Computed values

Crystal	Space group	Functional	Magnetic moment at the gadolinium sites with the 4f moments of dysprosium omitted [μB]
monoclinic Br6DyGd	C2, no. 5	r2SCAN+rVV10	6.97